Simulation summary

[rev-vdW-DF2] bare tetragonal SrTiO3(001), SrO-ended, ordered monolayer of the amine C12H27N (R-NH2 → RNH2*, R = dodecyl), 4.95 molecules/nm², 3 per cell (remark: this kind of calculation missed its lab check): film thickness from the topmost atom of the uncoated substrate to the topmost atom of the monolayer, ignoring hydrogen = 15.2 Å
[ωB97M-V/SMD//B3LYP-D4 with 12 explicit outer waters] aqueous-phase deprotonation [Ce(HO2)(H2O)7]³⁺ → [Ce(O2)(H2O)7]²⁺ + H⁺, ligand, in any protonation state: peroxide (remark: this method missed its lab check; the method's mean absolute error on like measurements is 1.6 log units): pKa value at 25 °C = -2.1, standard Gibbs free energy change for the reaction at 25 °C = -12.0 kJ/mol
[r²SCAN+rVV10 with HSE06 band edges + a hydrogenic model with r²SCAN's band mass] zinc-blende CdTe, boron atom occupying a cadmium lattice site (BCd), at the chemical-potential limit giving the lowest formation energy, Δμ(B) = 0 eV, Δμ(Cd) = -1.03 eV (elemental references) (remark: not checked against measurements): formation energy in the 0 charge state with the Fermi level at the valence band maximum = 2.67 eV
[r²SCAN+rVV10] zinc-blende ZnS(110), with one H2S for each top Zn, a third of them split into SH and H, band of the S-H stretch of weakly hydrogen-bonded SH2 bonded to Zn (the lower in wavenumber of 2 such; one mode per cell) at the reacting site before the step S-H* + HfCl4 → S-HfCl3* + HCl, 1.2 nm² cell (remark: rough for a hydrogen-bonded group): band position with Morse anharmonic correction = 2176 cm^-1
[RPBE//r²SCAN+rVV10] Ta2O5 (amorphous, OH coverage 4.7 nm⁻²), reaction O-H* + Hf(NEtMe)4 → O-Hf(NEtMe)3* + HNEtMe (first ligand exchange), 1.27 nm² supercell (remark: r2SCAN+rVV10 missed its lab check on barriers; no saddle was found; one patch of a glass that a learned potential made): maximum rise in energy from any state to a later one on the full reaction and desorption profile = 0.18 eV
[rev-vdW-DF2] bare RuAl(110), ordered monolayer of the phosphonic acid C4H11O3P (R-PO(OH)2 → RPO3* + H2, R = butyl), 3.99 molecules per nm², 1 per cell (remark: this kind of calculation missed its lab check; r2SCAN+rVV10's magnetism here may be an artefact): film thickness from the topmost atom of the uncoated substrate to the topmost atom of the monolayer, ignoring hydrogen = 6.6 Å
[rev-vdW-DF2] solid Be4(NO3)6O, molecular crystal, space group P3, 3 formula units per primitive cell (remark: this method missed its lab check on differences between like compounds; melting and decomposition are ignored; this functional's sublimation energies depend on the pseudopotentials): common logarithm of the equilibrium vapor pressure in Pa at 25 °C = -2.4, common logarithm of the equilibrium vapor pressure in Pa at 75 °C = 0.5, common logarithm of the equilibrium vapor pressure in Pa at 125 °C = 2.6, common logarithm of the equilibrium vapor pressure in Pa at 175 °C = 4.2, sublimation temperature at 1 Torr vapor pressure = 386 K
[r2SCAN] a-InZnO (In:Zn = 2:1), O atom (bonded to 2 In and 1 Zn; 2.88 Å from the defect) at interstitial H (charge -1; as a hydroxyl; nearest metals In at 2.4 Å, In at 2.6 Å, Zn at 2.7 Å, Zn at 2.7 Å and In at 2.8 Å) (remark: such values missed their lab check; a learned potential made the glass; it may ionize in a larger cell; metals trap two of the electrons, and in HSE06 such forms are almost never as stable as charge +1): ¹⁷O quadrupole coupling constant (C_Q) = 3.57 MHz, ηQ = 0.11
[HSE06 ΔSCF] HfO2/SiO2 on Si0.75Ge0.25(001) strained to Si, O atom (bonded to 2 Si at 1.62 to 1.64 Å with an angle of 131°; 4.7 Å from the defect's centre; 0.9 Å into the amorphous SiO2 from the Si0.75Ge0.25/SiO2 interface at the channel's upper face) at a Si vacancy with added 4 H (charge 0; 3.0 Å into the Si0.75Ge0.25 from the Si0.75Ge0.25/SiO2 interface at the channel's upper face) in a stack (remark: atoms' shifts narrowly missed their lab check; one small model of the interface; the alloy is an ordered stand-in): ΔEB(O 1s) relative to the average inside the defect-free amorphous SiO2 on the upper channel surface = -0.58 eV
[harmonic transition-state theory on optB88-vdW//rev-vdW-DF2] reaction Ru(EtCp)(dmpd)* → Ru(cyclo[C(CH2CH3)CCHCHCH])(dmpd)* + H* on Ru(10-15) precovered with 5.9 NH per nm², 1.69 nm² cell, dmpd: 2,4-dimethylpentadienyl (remark: the same calculation in rev-vdW-DF2 missed its lab check on clean surfaces' barriers; the layer rearranges into a higher form than its reference, and a lower one may exist; the search may have missed a lower arrangement of the layer; may be too fast, as any rise to the separated fragments isn't counted): log₁₀ of the forward rate constant kf (s⁻¹) at 200 °C = 2.3, log₁₀ of the forward rate constant kf (s⁻¹) at 300 °C = 4.1, log₁₀ of the forward rate constant kf (s⁻¹) at 400 °C = 5.4, base-10 logarithm of the reaction probability per incident gas molecule at 300 °C, if not blocked by the layer = 0.0
[RPBE] CdSe [P63mc], hexagonal wurtzite, shear plane (0001), shear direction [1-100], cell otherwise free to deform: Cauchy shear stress at 21% shear strain = 2.23 GPa, Cauchy shear stress at 24.5% shear strain = 2.43 GPa, Cauchy shear stress at 28% shear strain = 2.57 GPa, Cauchy shear stress at 31.5% shear strain = 2.62 GPa, Cauchy shear stress at 33.2% shear strain = 2.59 GPa, Cauchy shear stress at 35% shear strain = 2.48 GPa
[r²SCAN ΔSCF] a-GaZnO (Ga:Zn = 1:5), O atom (neighbours Zn at 1.95 Å (which has 4 O), Zn at 1.96 Å (4 O), Zn at 2.00 Å (4 O), Ga at 2.11 Å (5 O)), non-defective cell, melt-quench realization 3 (remark: not checked against measurements; a learned potential made the glass): oxygen 1s core-level binding energy minus its mean value in the film without defects = 0.16 eV
[r2SCAN] diffusion of the interstitial F along the coincidence interface of RuAl(110) with Ti-terminated TiN(111), 13:21 heterointerface supercell, azimuthal angle 11.3°, misfit strain of 1.7% and -1.2% accommodated in TiN (remark: this method missed its lab check; an idealized interface): E_seg relative to the same defect in bulk RuAl (negative = bound) = -3.17 eV
[RPBE//rev-vdW-DF2] elementary step AlClF2* + * → AlF2* + Cl* on Ni2Al3(10-11) with Al termination: energy barrier for the surface reaction from the adsorbed initial state = 0.44 eV, transition-state energy referenced to the vapor-phase reactant = -1.57 eV
[r2SCAN] amorphous In-Ga oxide (In:Ga = 1:5), H atom (of a hydroxyl; nearest O at 0.980 and 1.88 Å; its O has Ga at 1.82 Å (which has 4 O), Ga at 2.05 Å (6 O)) at interstitial H (charge -1; as a hydroxyl; nearest metals Ga at 2.3 Å, Ga at 2.6 Å, In at 2.7 Å, Ga at 2.8 Å and Ga at 3.1 Å) (remark: such values missed their lab check, which had only other elements; a learned potential made the glass; metals trap two of the electrons, and in HSE06 such forms are almost never as stable as charge +1): C_Q (e²qQ/h) of ²H = 0.248 MHz, ηQ = 0.04
[r2SCAN] a-GaZnO (Ga:Zn = 5:1), Ga atom (neighbours O at 1.78, 1.84, 1.88 and 2.09 Å; nearest metal Ga at 3.11 Å; 1.68 Å from the defect) at an O vacancy (charge +2; the missing O was bonded to 3 Ga; nearest metals Ga at 1.7 Å, Ga at 2.4 Å, Ga at 2.7 Å, Ga at 2.9 Å and Ga at 3.2 Å) (remark: such values missed their lab check; a learned potential made the glass): ⁷¹Ga C_Q = 32.5 MHz, ηQ = 0.55
[r²SCAN+rVV10] hydroxylated α-cristobalite SiO2(101) with 4.9 single silanols per nm², reaction O-V(NEtMe)3* → O-VH(NEtMe)2* + MeN=CHMe (β-hydride elimination; following O-H* + V(NEtMe)4 → O-V(NEtMe)3* + HNEtMe; the grafted V is bonded to one O of the surface), 1.63 nm² surface cell (remark: not checked against measurements): energy of reaction to the separated products = 2.30 eV, reaction energy ΔE before by-product desorption, products adsorbed = 1.47 eV, energy cost of desorbing the gaseous product from the surface = 0.83 eV
[rev-vdW-DF2] bilayer of GaSe-type Ga2SSe (Se-Ga-Ga-S from the bottom) on ZrS2 in AbC BaaB stacking, registry given bottom first, anions in caps, strained to a shared lattice constant a (remark: not checked against measurements; sensitive to the choice of valence shells): energy relative to AbC AccA stacking = 17.03 meV per unit cell, interlayer distance between facing atomic planes = 3.152 Å
[r²SCAN on HSE06 geometries] w-AlN, carbon–hafnium complex (CN–HfAl), charge -1, spin 1/2, about Cs symmetry, nucleus: C with 3 Al at 1.90 to 1.91 Å and 1 Hf at 2.05 Å, part of the defect, 2.05 Å from the atom with the most spin (remark: rough, as it's sensitive to the k-mesh; in a test radical the isotropic part was over 25% off the all-electron value): isotropic ¹³C hyperfine coupling constant = 9.20 MHz, ¹³C anisotropic hyperfine parameter b (A∥ = a + 2b) = 1.19 MHz
[r2SCAN] near-interface O vacancy in HfO2/GaN(0001), amorphous HfO2 on GaN(000-1) (N face), interface no. 2, 1.9 Å from the interface into the HfO2, site with 2 Hf nearest neighbours (remark: one site in one model; one charge is only metastable; the glass itself may hold the carrier; the same calculation in HSE06 missed its lab check): +1/0 trap level above the GaN valence band edge = 2.80 eV, 0/-1 trap level above the GaN valence band edge = 2.81 eV, -1/-2 trap level above the GaN valence band edge = 3.26 eV
[r²SCAN ΔSCF on HSE06 geometries] Al2O3/GaN(0001), N atom (bonded to 4 Ga at 1.88 to 2.10 Å; 2.5 Å from the defect's centre; 3.6 Å into the GaN from the interface at the Ga face (0001) of GaN) at a Ga vacancy (charge -3; 6.1 Å into the GaN from the interface at the Ga face (0001) of GaN) in a stack (remark: atoms' shifts narrowly missed their lab check; one small model of the interface; the glass has partly ordered; not converged with the cell's size): N 1s binding energy minus its average over interior sites of the GaN without the defect = -1.62 eV
[HSE06 on r²SCAN geometries] amorphous In-Ga-Zn oxide (In:Ga:Zn = 1:3:6), O atom (bonded to 4 Zn; 2.80 Å from the defect) at an O vacancy holding one H (charge +1; as H on metal; the missing O was bonded to 2 Ga and 2 Zn; nearest metals Zn at 1.8 Å, Ga at 1.9 Å, Ga at 2.4 Å, Zn at 2.4 Å and Ga at 3.5 Å) (remark: such values missed their lab check; a learned potential made the glass; the sign means little, as η is near 1): ¹⁷O quadrupole coupling constant (C_Q) = 1.81 MHz
[r²SCAN+rVV10 on r²SCAN geometries] an extra La atom in amorphous HfSiO4, Fermi level at mid-gap (remark: not checked against measurements; a learned potential made the glass): ground-state charge state = 3 e
[r²SCAN+rVV10] borosilicate glass with an atomic ratio B:Si = 4:15 (modeled as Si30B8O72), one CO2 molecule, guest in the most stable position of one cell, its centre 2.96 Å from the nearest atom of the empty glass, nearest guest–host pair O–B at 2.79 Å (remark: not checked against measurements; the glass is a bond-switching model): solution energy (relative to the free gas, negative if bound) = -0.52 eV, ZPE term in the dissolution energy = 0.02 eV